Simulation summary

Within r2SCAN, BeB2Te4 (I-4, No. 82) (NSP calculation) is found to have a heat of formation of 0.07 eV/atom.
Na2CuMgF7 (Imma, No. 74) was studied in r2SCAN, where its heat of formation equals -2.77 eV/atom.
Within r2SCAN, PtTa2S6 (C2/m, No. 12) is found to have a heat of formation of -0.99 eV/atom.
Within r²SCAN+U, MnReI2Cl4 (C2) is found to have a heat of formation of -0.89 eV/atom.
Within r²SCAN+U, Rb2TlMgF6 (Fm-3m) is found to have a heat of formation of -2.91 eV/atom.
Within r2SCAN, elemental silicon (P41212, No. 92) (NSP calculation) is found to have a heat of formation of 0.05 eV/atom.
Pd5Cu10Sn3 (I4mm, No. 107) was studied in PBEsol, where its heat of formation equals -0.17 eV/atom.
Within r²SCAN+U, Li2FeCrO4 (R-3m, No. 166) is found to have a heat of formation of -2.16 eV/atom.
CuMgAlCl6 (P1, No. 1) was studied in r²SCAN+rVV10, where its heat of formation equals -1.67 eV/atom.
TiNi2Cu (P4/mmm, No. 123) was studied in r2SCAN, where its heat of formation equals -0.20 eV/atom.
zirconium monohydride (Fm-3m, No. 225) (NSP calculation) was studied in r2SCAN, where its heat of formation equals -0.44 eV/atom.
LiVO2 (Cm, No. 8) (NSP calculation) was studied in r²SCAN+rVV10, where its heat of formation equals -2.56 eV/atom.